Calculated properties

reaction CH* → C* + H* on Ni/Si-terminated NiSi(010) (axes b < a < c); RPBE//rev-vdW-DF2; activation energy (Ea) relative to the adsorbed reactant state: 1.08 eV
C2H5* dissociation into CH3* and CH2* on the Hf/N-terminated HfN(100) surface; r2SCAN+rVV10//rev-vdW-DF2 (remark: the same calculation in rev-vdW-DF2 missed its lab check; the program warned about an electronic state); activation energy (Ea) relative to the adsorbed reactant state: 1.89 eV
C5H6(ad) → C5H5(ad) + H(ad) on the (10-11) facet of Ru; optB88-vdW//rev-vdW-DF2 (remark: the same calculation in rev-vdW-DF2 missed its lab check); activation energy (Ea) relative to the adsorbed reactant state: 0.35 eV; transition-state energy referenced to the vapor-phase reactant: -2.15 eV
the reaction CH2C(O)CHCCHC* → CCHCCHCO* + CH2* on Rh(111); RPBE//rev-vdW-DF2; activation energy (Ea) relative to the adsorbed reactant state: 1.00 eV
CH3NCH(ads) → CH3N(ads) + CH(ads) on NbSi2(10-12) with Si termination; rev-vdW-DF2 (remark: this method missed its lab check); activation energy (Ea) relative to the adsorbed reactant state: 0.65 eV
elementary reaction TiI4* → TiI3* + I* on the Si-terminated (111) surface of C54-phase TiSi2 at a preadsorbed Ti coverage of 17.6 nm⁻², periodic surface cell of 1.36 square nanometres; optB88-vdW//rev-vdW-DF2 (remark: the same calculation in rev-vdW-DF2 missed its lab check on clean surfaces' barriers; an adsorbed state may be short-lived; it may split as it lands); activation energy (Ea) relative to the adsorbed reactant state: 0.11 eV
Mo(NH3)Cl3* → Mo(NH3)Cl2* + Cl* on the Mo/N-terminated β-Mo2N(001) surface; r2SCAN+rVV10//rev-vdW-DF2 (remark: the same calculation in rev-vdW-DF2 missed its lab check); activation energy (Ea) relative to the adsorbed reactant state: 0.02 eV
the reaction Mo(N(CH3)2)2* → Mo(CH3NCH2)(N(CH3)2)* + H* on Mo(111); rev-vdW-DF2 (remark: this method missed its lab check); activation energy (Ea) relative to the adsorbed reactant state: 0.47 eV
the reaction Al(CH3O)Cl* → Al(CH3O)* + Cl* on Al-terminated Al3Ta(110); r2SCAN+rVV10//rev-vdW-DF2 (remark: the same calculation in rev-vdW-DF2 missed its lab check; the top lies below the separated reactants or products); activation energy (Ea) relative to the adsorbed reactant state: 0.88 eV
reaction AlH(CH3)2* → Al(CH3)2* + H* on Al-terminated θ-CuAl2(001) precovered with 15.7 Al per nm², periodic surface cell of 1.46 square nanometres; rev-vdW-DF2 (remark: this method missed its lab check on clean surfaces' barriers; the surface itself rearranges); activation energy (Ea) relative to the adsorbed reactant state: 0.34 eV; reverse activation barrier from the separately adsorbed products: 0.16 eV; transition-state energy referenced to the vapor-phase reactant: -1.05 eV; TS energy shift, covered minus clean surface, gas-referenced: 0.04 eV
HCOOH(a) → HCO(a) + OH(a) on fluorine-precovered iridium (111) at 11.6 F nm⁻², periodic surface cell of 1.03 square nanometres; r2SCAN+rVV10//rev-vdW-DF2 (remark: the same calculation in rev-vdW-DF2 missed its lab check on clean surfaces' barriers); activation energy (Ea) relative to the adsorbed reactant state: 0.68 eV; reverse activation barrier from the separately adsorbed products: 0.39 eV; TS energy shift, covered minus clean surface, gas-referenced: -0.74 eV
SiH2N(C(CH3)(NCH3))(CH3)_ad → Me-amd_ad + SiH2_ad at the Si-terminated (011) surface of MnP-structured RhSi (b < a < c), Me-amd: N,N'-dimethylacetamidinate; r2SCAN+rVV10//rev-vdW-DF2 (remark: the same calculation in rev-vdW-DF2 missed its lab check); activation energy (Ea) relative to the adsorbed reactant state: 0.65 eV
decomposition of adsorbed CHC(O)O to adsorbed CO2 and adsorbed CH on the Cu(111) surface; optB88-vdW//rev-vdW-DF2 (remark: the same calculation in rev-vdW-DF2 missed its lab check); activation energy (Ea) relative to the adsorbed reactant state: 0.73 eV
reaction Si2H6* → 2 SiH3* on Si-terminated CoSi2(111) precovered with 16.1 Si per nm², periodic surface cell of 1.12 square nanometres; rev-vdW-DF2 (remark: this method missed its lab check on clean surfaces' barriers); activation energy (Ea) relative to the adsorbed reactant state: 1.03 eV; reverse activation barrier from the separately adsorbed products: 2.21 eV; transition-state energy referenced to the vapor-phase reactant: 0.68 eV; TS energy shift, covered minus clean surface, gas-referenced: 0.28 eV
process Al(Me-amd)(CH3)2_ad → Al(Me-amd)(CH3)_ad + CH3_ad on the Al/Sc-terminated Al3Sc(111) slab, Me-amd: N,N'-dimethylacetamidinate; RPBE//rev-vdW-DF2 (remark: the reactant is unbound in this method, so this means little); activation energy (Ea) relative to the adsorbed reactant state: 0.52 eV
cyclo[C(CH2CH3)(SiCl2)CHCHCHCH]* -> cyclo[C(CH2CH3)(SiCl)CHCHCHCH]* + Cl* on Si-terminated NiSi2(111); r2SCAN+rVV10//rev-vdW-DF2 (remark: the same calculation in rev-vdW-DF2 missed its lab check); activation energy (Ea) relative to the adsorbed reactant state: 0.88 eV
H-transfer step from adsorbed WHO2Cl to the W(110) surface, WHO2Cl* → WO2Cl* + H*; RPBE//rev-vdW-DF2 (remark: the top lies below the separated reactants or products); activation energy (Ea) relative to the adsorbed reactant state: -0.10 eV
the reaction CH3CHC* → CH2CHC* + H* on N/Ti-terminated TiN(100); RPBE//rev-vdW-DF2; activation energy (Ea) relative to the adsorbed reactant state: 1.49 eV
the reaction Pt(CH2CHCH2)2* → Pt(CH2CHCH2)(CH2CHCH)* + H* on Si-terminated PtSi(011) (axes b < a < c); rev-vdW-DF2 (remark: this method missed its lab check; the barrier may be too low, as DFT didn't follow the whole path); activation energy (Ea) relative to the adsorbed reactant state: 0.97 eV; transition-state energy referenced to the vapor-phase reactant: -2.91 eV
O-transfer step from adsorbed HCOO to the Co(0001) surface, HCOO* → HCO* + O*; r2SCAN+rVV10//rev-vdW-DF2 (remark: the same calculation in rev-vdW-DF2 missed its lab check); activation energy (Ea) relative to the adsorbed reactant state: 0.85 eV
the reaction Ta(NH3)Cl3* → Ta(HCl)(NH2)Cl2* on N-terminated ε-TaN(10-11); optB88-vdW//rev-vdW-DF2 (remark: the same calculation in rev-vdW-DF2 missed its lab check); activation energy (Ea) relative to the adsorbed reactant state: 2.25 eV
*CH2OH → *CHOH + *H on Mo3Si(110) (Si-terminated); RPBE//rev-vdW-DF2; activation energy (Ea) relative to the adsorbed reactant state: 0.94 eV
the reaction SiIOCH(CH2N(CH3)2)(CH3)* → dmap* + SiI* on Ni-terminated δ-Ni2Si(100) (axes b < a < c), dmap: 1-dimethylamino-2-propoxide; optB88-vdW//rev-vdW-DF2 (remark: the same calculation in rev-vdW-DF2 missed its lab check; further bonds break past the saddle); activation energy (Ea) relative to the adsorbed reactant state: 1.04 eV
the reaction TaCp(CO)2* → TaCp(CO)* + CO* on Si-terminated TaSi2(10-12); optB88-vdW//rev-vdW-DF2 (remark: the same calculation in rev-vdW-DF2 missed its lab check; the surface itself rearranges; the barrier may be too low, as DFT didn't follow the whole path); activation energy (Ea) relative to the adsorbed reactant state: 0.59 eV
CH2NH* dissociation to CH2N* + H* over the Ru/Si-terminated CsCl-type RuSi(110) slab; RPBE//rev-vdW-DF2; activation energy (Ea) relative to the adsorbed reactant state: 0.97 eV; transition-state energy referenced to the vapor-phase reactant: 0.58 eV
the reaction SiH3Cl* → SiH2Cl* + H* on Si-terminated Mo5Si3(110); RPBE//rev-vdW-DF2 (remark: the barrier may be too low, as DFT didn't follow the whole path; it probably has a faster way to split); activation energy (Ea) relative to the adsorbed reactant state: 0.01 eV; transition-state energy referenced to the vapor-phase reactant: -0.55 eV
formation of Al(CH3CH(CH3)O)* and one I adatom from Al(CH3CH(CH3)O)I* on the Al-terminated (110) surface of γ-phase TiAl; optB88-vdW//rev-vdW-DF2 (remark: the same calculation in rev-vdW-DF2 missed its lab check; the top lies below the separated reactants or products); activation energy (Ea) relative to the adsorbed reactant state: 0.68 eV
Al(CH3)2ClF(ads) → Al(CH3)ClF(ads) + CH3(ads) on Al3Ti(110) with Al termination; r2SCAN+rVV10//rev-vdW-DF2 (remark: the same calculation in rev-vdW-DF2 missed its lab check); activation energy (Ea) relative to the adsorbed reactant state: 0.89 eV
Al–CH3 bond cleavage in adsorbed Al(CH3), giving Al* + CH3*, on Al/Ir-terminated IrAl(110); r2SCAN+rVV10//rev-vdW-DF2 (remark: the same calculation in rev-vdW-DF2 missed its lab check; the barrier may be too low, as DFT didn't follow the whole path); activation energy (Ea) relative to the adsorbed reactant state: 1.88 eV
the reaction SiH3OC(CH3)(CHC(CH3)(O))* → SiH2OC(CH3)(CHC(CH3)(O))* + H* on Pt(111); optB88-vdW//rev-vdW-DF2 (remark: the same calculation in rev-vdW-DF2 missed its lab check; a lower, chelated state may have been missed; it probably has a faster way to split; the saddle is mainly another motion than the bond's breaking); activation energy (Ea) relative to the adsorbed reactant state: 0.03 eV
reaction Co(CH3CH(CH2)CH3)Cl* → Co(CH3C(CH2)CH3)Cl* + H* on Al/Co-terminated CoAl(110); RPBE//rev-vdW-DF2 (remark: the program warned about an electronic state; the barrier may be too low, as DFT didn't follow the whole path; the saddle is mainly another motion than the bond's breaking); activation energy (Ea) relative to the adsorbed reactant state: 0.21 eV
*SiCl2N(CH3)2 → *SiClN(CH3)2 + *Cl on t-WSi2(112) (tetragonal phase, Si-terminated); r2SCAN+rVV10//rev-vdW-DF2 (remark: the same calculation in rev-vdW-DF2 missed its lab check); activation energy (Ea) relative to the adsorbed reactant state: 0.27 eV